Crystal; Symmetry; System; Method; Remark; Result
YCoZn4; F-43m; -; HSE06; -; theoretical energy gap 0.00 eV
NbPdNi2Si4; Pm; keeping the HfPdNi2Si4 lattice; PBEsol; -; theoretical energy gap 0.00 eV
SrNb6O16; Amm2; -; PBEsol; -; formation energy from the elements -2.79 eV per atom
FeZnPb2O6; R3; -; AM05; doubtful: it includes the strain energy of another functional's geometry; formation energy from the elements -1.08 eV per atom
Al4B3Sb7; Imm2; -; PET-OMat-S (machine-learned potential); -; bulk elastic modulus 63 GPa
MnS6F2; C2/m; under biaxial strain of -1.2% in the (010) plane; OFR2; -; largest atomic spin magnetic moment 4.492 μB
Cu7S5SeTe; R3m; at 12 GPa; PBEsol; -; average volume per atom 16.1 Å3/atom
Ba3CaLa2N4; Pm; at 3 GPa; PBEsol; -; average volume per atom 23.0 Å3/atom
CaAl2ZrO6; P4/mmm; -; HSEsol; -; theoretical direct gap E_g,dir 3.872 eV
Cu3AuZn; C2/c; -; PET-OMat-S (machine-learned potential); -; average volume per atom 13.6 Å3/atom
CdGeZn2O4; P2/m; keeping the CdSnZn2O4 lattice; PBEsol; -; theoretical energy gap 0.53 eV
TaMo2; Fd-3m; keeping the TaCr2 lattice; PBEsol; -; bulk elastic modulus 531 GPa
BaSr2AlO4F; I4/mcm; under biaxial strain of -2.4% in the (110) plane; HSE06; -; average volume per atom 14.4 Å3/atom
Ag3TaSSe3; R3m; under biaxial strain of +2% in the (11-20) plane; PET-OMat-S (machine-learned potential); -; "ΔE vs. the undeformed cell 2.747 meV atom⁻¹; avg. in-plane stress (+ = tension) 0.710 GPa"
AgInTeS; I212121; -; LDA; doubtful: the gap is so narrow that the bands may be crossed or inverted; theoretical direct gap E_g,dir 0.066 eV
SrCaCuO2F2; Cmcm; -; SevenNet-0 (machine-learned potential); -; bulk elastic modulus 92 GPa